Simulation summary

With r²SCAN, we obtain for CuAu-type LiBi (at 4 GPa) (remark: doubtful) a lowest optical phonon at the zone centre (negative if imaginary) of 204.0 cm⁻¹. Calculations on LiInBr₂I₂ (P2/m) (-1% biaxial strain in the (100) plane) with PBE+D3(BJ) yield an energy relative to the unstrained cell of 1.087 meV/atom and a mean in-plane stress, positive in tension of -0.505 GPa. With MACE-MPA-0 (machine-learned potential), we obtain for CoAuTl₃ (P3m1) an elastic constant C44 of 11.98 GPa. Calculations on Sc₂PBr₃ (P4/mmm) with MACE-MPA-0 (machine-learned potential) yield an energy of formation of -1.40 eV per atom. Calculations on GaN (+1.5% biaxial strain in the (11-20) plane) with GW (G0W0 from PBE) yield a calculated band gap of 2.82 eV. Measurements on unstrained GaN (P63mc) find a band gap of 3.44 eV (direct). Calculations on AlGaO₃ (R32) with PBE yield an energy of formation of -2.36 eV per atom. With PBE, we obtain for SrLuAl₄Ge₄ (P2/m) (+0.8% biaxial strain in the (001) plane) a lattice constant a of 6.976 Å, a lattice constant b of 4.298 Å, a lattice constant c of 7.406 Å, a density of 4.943 g/cm³, a mean distance to the nearest neighbour of 2.656 Å and a shortest distance from Al to its first shell of neighbours of 2.542 Å. With SevenNet-0 (machine-learned potential), we obtain for CdSnO₃ (R32) an elastic constant C44 of 45.96 GPa, a Poisson's ratio (Hill average) of 0.360, a longitudinal speed of sound in a polycrystal of 5.451 km/s, a transverse speed of sound in a polycrystal of 2.551 km/s and an elastic Debye temperature of 358.9 K. When CdSnO3 (perovskite structure, Pnma) is measured, the longitudinal speed of sound is 6.33 km/s (polycrystal) and the transverse speed of sound is 3.38 km/s (polycrystal). Calculations on ZnS (P63/mmc) with WC yield a calculated smallest direct gap of 2.080 eV. Experiment gives ZnS (β, F-43m) a band gap of 3.54 eV (300 K). Calculations on B20 MnSi (P213) (-1% biaxial strain in the (001) plane) with PBE yield a density of 6.023 g/cm³, a mean distance to the nearest neighbour of 2.278 Å, a shortest distance from Mn to its first shell of neighbours of 2.278 Å, a longest distance from Mn to its first shell of neighbours of 2.784 Å and a strain normal to the (001) plane of 0.600 %. Measurements on unstrained MnSi (P213) find a density of 5.9 g/cm³ (given as specific gravity). Calculations on a 2D form of InTe with PET-MAD-S 1.6 (machine-learned potential) (remark: without LO-TO splitting) yield a top optical phonon of 205 cm⁻¹. Calculations on Mg₂Zn₂SSe₃ (Pm) (on the lattice of Cd2Zn2SSe3) with r²SCAN yield a calculated smallest direct gap of 2.191 eV.